Calculated properties

B substituting for C in Sc5C (R-3m) (1 in 4) was studied in DFT-LDA (remark: doubtful: it includes the strain energy of another functional's geometry), where its substitution energy equals 1.7 eV.